DFT results

In0.5Ga0.5As(110)–Al2O3 interface structure, Ga atom (bonded to 4 As at 2.48 to 2.49 Å; 9.1 Å into the In0.5Ga0.5As from the interface) in a stack by r²SCAN ΔSCF on HSE06 geometries (remark: atoms' shifts narrowly missed their lab check; one small model of the interface; the alloy is an ordered stand-in) -> gallium 2p binding energy minus its average over the interior of the In0.5Ga0.5As 0.01 eV
gas-phase dissociation MePO3H2⁺ → CH3PO2OH⁺ (rearranged) + H, parent molecule: methylphosphonic acid by ωB97M-V//ωB97X-D3(BJ) (remark: not checked against measurements) -> ΔE_diss(0 K) 2.45 eV
In3Pd5 (No. 55), r²SCAN geometry, c < a < b setting by r²SCAN + SOC + Boltzmann transport with a constant mean free path (remark: not checked against measurements) -> orbital magnetoresistance with the field perpendicular to the current (three-axis average, field × mean free path = 100 T nm) 5.3 %, orbital magnetoresistance with the field perpendicular to the current (three-axis average, field × mean free path = 1000 T nm) 89 %, relative resistivity change from orbital motion in a longitudinal magnetic field, averaged over three axes at Bℓ = 100 T nm 3.4 %, relative resistivity change from orbital motion in a longitudinal magnetic field, averaged over three axes at Bℓ = 1000 T nm 34 %
CO adsorbed on hydroxylated wurtzite ZnO(10-10), with 3.0 terminal OH, 3.0 bridging OH and 3.0 H2O per nm², molecular adsorption, coverage 0.75 nm⁻² by HSE06-D3//r²SCAN+rVV10 (remark: not checked against measurements; at best metastable, as a reacted form is lower in r2SCAN+rVV10) -> E_slab+ads − E_slab − E_ads,free -0.21 eV
the aqueous cleavage of the Ge-Si bond of Ge(GeH3)2(OH)-SiH3 (a cluster model of SiGe) by HF2⁻, 3 further explicit waters, etchant at 1 mol/L, direct path with no adduct by ωB97M-V/SMD//B3LYP-D4 (remark: this method missed its lab check) -> ΔGRC relative to isolated reactants (T = 25 °C) 20.7 kJ/mol, ΔG(TS1) vs. separated reactants (Ge-F forms, Ge-Si breaks, 25 °C) 145.3 kJ/mol, free energy at 25 °C of the bond-cleaved intermediate with a new group on the centre, relative to the isolated reactants 135.7 kJ/mol, ΔG of TS2 vs. separated reactants (H transfer, 25 °C) 141.9 kJ/mol, Gibbs free energy of the product complex relative to the separated reactants at 25 °C -4.0 kJ/mol
amorphous oxide of Ga and Zn in the atomic ratio 2:1, O vacancy holding one H (charge 0; as H on metal; the missing O was bonded to 3 Ga; nearest metals Ga at 1.6 Å, Ga at 2.1 Å, Ga at 2.1 Å, Zn at 3.4 Å and Ga at 3.5 Å) by r²SCAN (remark: not checked against measurements; a learned potential made the glass; this form is never the stable one in HSE06) -> overall ESR hyperfine broadening from In, Ga and H nuclei (standard deviation σ) 68.5 mT, standard deviation of the full EPR spectrum due to In, Ga and H hyperfine splittings excluding the largest-contributing nucleus 53.0 mT, participation ratio P of the spin distribution (~170-atom cell, whole cell = 1) 0.053
amorphous Al2O3 with 7.2×10¹⁴ OH/cm², reaction Mo(MeCp)(CO)2(NO) → Mo(MeCp)(CO)(NO)* + CO (Mo(MeCp)(CO)2(NO) = dicarbonyl(methylcyclopentadienyl)(nitrosyl)molybdenum) at a full inhibitor layer of (dimethylamino)trimethylsilane (bound by SiMe3(NMe2) + H* → SiC3H9* + C2H7N; 2.7 per nm²), less one molecule per cell,, 1.11 nm² surface unit cell, gas-phase pressure of 10 Pa by transition-state theory on ωB97M-V//r²SCAN+rVV10 (remark: not checked against measurements; from a constrained structure, not a true saddle; one patch of a glass that a learned potential made; the slab has a lower form; the true top may be higher; with estimated vibrations) -> base-10 logarithm of the per-site net rate in s⁻¹ at 150 °C, assuming no competing reactions 0.6, base-10 logarithm of the per-site net rate in s⁻¹ at 250 °C, assuming no competing reactions -0.1, base-10 logarithm of the per-site net rate in s⁻¹ at 350 °C, assuming no competing reactions -0.5
clean (110) surface of molybdenum, reaction MoOCl4 → MoOCl3* + Cl* at a full inhibitor layer of (dimethylamino)trimethylsilane (bound by SiMe3(NMe2) → SiC5H14N* + ½ H2; 2.0 per nm²), less one molecule per cell,, surface cell area 1.54 nm² by optB88-vdW//r²SCAN+rVV10 (remark: not checked against measurements) -> reaction energy before product desorption, relative to the separated reactants -6.94 eV
amorphous In-Ga-Zn oxide (In:Ga:Zn = 2:3:1), O atom (bonded to 2 Ga and 1 Zn; 3.41 Å from the defect) at an O vacancy (charge +2; the missing O was bonded to 1 In, 2 Ga and 1 Zn; nearest metals Ga at 1.9 Å, Ga at 2.2 Å, Zn at 2.3 Å, In at 2.7 Å and Ga at 3.0 Å) by r²SCAN (remark: such values missed their lab check; a learned potential made the glass) -> ¹⁷O QCC (C_Q) 4.63 MHz, EFG tensor asymmetry 0.84
rhombohedral LaAlO3 (R-3c), F on O's site, charge +1, atom: O with 2 Al at 1.82 to 1.89 Å and 4 La at 2.53 to 2.88 Å, 3.8 Å from the defect by r²SCAN ΔSCF (remark: such values missed their lab check) -> O 1s core-level binding energy shift from the defect-free crystal 0.35 eV, initial-state O 1s binding-energy shift with respect to the pristine crystal 0.26 eV, screening contribution to the O 1s binding-energy shift with respect to the pristine crystal 0.09 eV
SiMe3Cl adsorbed on fluorinated monoclinic HfO2(-111), with 18.3 F per nm², molecular adsorption, coverage 0.76 nm⁻² by ωB97M-V//r²SCAN+rVV10 (remark: not checked against measurements; the surface is metastable, as it has a lower form; a bond of the surface opens) -> E_slab+ads − E_slab − E_ads,free -0.76 eV
Ni(CO)4* on Al/Ni-terminated NiAl(110) precovered with 12.8 Al*/nm², supercell area of 0.94 nm² by rev-vdW-DF2 (remark: the surface itself rearranges; an adsorbed state may be short-lived) -> change in work function due to adsorption 0.21 eV, highest harmonic vibrational frequency of the adsorbate 2044 cm^-1
reaction Al(CH3CH(CH2)CH3)3Cl* + Ti(N(CH3)2)2Cl* → Ti(CH3CH(CH2)CH3)(N(CH3)2)2Cl* + Al(CH3CH(CH2)CH3)2Cl* on Al-terminated γ-TiAl(110) by optB88-vdW//rev-vdW-DF2 (remark: this method puts whole depositions too far uphill) -> ΔrE for separately adsorbed species 0.16 eV
RP-structured Sr4Ti3O10, (001) film clamped to the lattice of SrVO3, space group Cmce, the ideal Ruddlesden-Popper cell's axes a ≤ b by GGA-PBEsol (remark: the same calculation in r2SCAN+rVV10 missed its lab check; r2SCAN+rVV10 missed a lab check of how strain shifts anatase's soft mode) -> soft-mode frequency along the a axis 124 cm^-1, soft-mode frequency (E ∥ b) 124 cm^-1, wavenumber of the soft transverse optical phonon polarised along c 191 cm^-1, soft-mode dielectric strength normalised to the sum over all polar phonons (E ∥ a) 0.16, soft-mode share of the b-axis lattice permittivity 0.16, fraction of the c-axis ionic permittivity due to the soft mode 0.41
gas-phase reaction SiCl3(CH2CH2CH3) + Si(OH)(OSiH3)3 → SiCl2(OH)(CH2CH2CH3) + SiCl(OSiH3)3, second reactant: a molecular model of a lone silanol; surface modeled: silica by transition-state theory with Eckart tunneling on PBE0-D3(BJ)//ωB97X-D3(BJ) (remark: not checked against measurements; part of the path wasn't followed, so the barrier may be higher; a lower saddle may exist) -> log₁₀ of the second-order rate constant (cm³ molecule⁻¹ s⁻¹) in the infinite-pressure limit at 100 °C -29.5, log₁₀ of the second-order rate constant (cm³ molecule⁻¹ s⁻¹) in the infinite-pressure limit at 200 °C -27.0, log₁₀ of the second-order rate constant (cm³ molecule⁻¹ s⁻¹) in the infinite-pressure limit at 300 °C -25.4, log₁₀ of the second-order rate constant (cm³ molecule⁻¹ s⁻¹) in the infinite-pressure limit at 400 °C -24.2
SiO2(101) (α-cristobalite, 4.9 single silanols/nm²), band of the Si-O stretch of OH bonded to Si (mixed with the motion of the slab's own bonds; bend of OH bonded to Si; 2 modes per cell) at the reacting site after the step O-H* + SiH2I2 → O-SiH2I* + HI, 1.6 nm² surface cell by rev-vdW-DF2 (remark: the product may have lower forms) -> avg. bond length (stretching bonds) 1.640 Å